WSTe (P-3m1), sheet, 1 layer by DFT (LDA) => calculated smallest direct gap 1.651 eV
Mo2WNb (Cmm2, orthorhombic) by DFT-PBE => lattice constant a 3.192 angstrom, b 4.529 angstrom, cell length c 9.063 angstrom
AgBa2Sb(110) surface (Fm-3m, cubic), 5.9 Å film by PET-MAD-S 1.6 (machine-learned potential) => surface energy per unit area 0.48 J/m2
MgGeBr6 (R3, rhombohedral), two-dimensional structure, 1 layer by DFT (r2SCAN) (remark: doubtful) => CBM effective mass 1.71 m₀
Li2PtF6 (lithium hexafluoroplatinate(IV)) (P42/mnm, tetragonal) by rSCAN (remark: doubtful: it includes the strain energy of another functional's geometry) => ΔH_f -2.36 eV per atom
CdLi2GeO4 (C2221, orthorhombic) by MACE-MPA-0+D3(BJ) (machine-learned potential) => G_H 30.04 GPa, polycrystalline Young's modulus (Hill) 79.98 GPa
AlGaInN3 (P21, monoclinic) by DFT-PBEsol => volume per atom 12.2 Å3/atom
Ge2SSe, neutral Ge vacancy (next to 2 S and 1 Se) in a sheet, 32-atom cell by revPBE => calculated largest energy gap near the Fermi level 1.053 eV, calculated energy separation between the highest filled and lowest empty states 0.000 eV
monoclinic cobalt monogermanide(100) surface, 11.4 Å film by MACE-MPA-0 (machine-learned potential) => surface energy per unit area 1.71 J/m2
AlGaSb2(11-20) surface (R3m, rhombohedral), 6.6 Å film by DFT-PBE => EA 4.66 eV
wurtzite AlN (P63mc), (10-10) surface, 13.6 Å film by DFT-PBE => surface energy per unit area 2.12 J/m2
Mo2W2Ta(010) surface (Fmm2, orthorhombic), 9.1 Å film by DFT-PBE => average nearest-neighbor distance 2.712 angstrom, geometric slab thickness excluding atomic radii 6.992 angstrom, min. internuclear distance 2.680 angstrom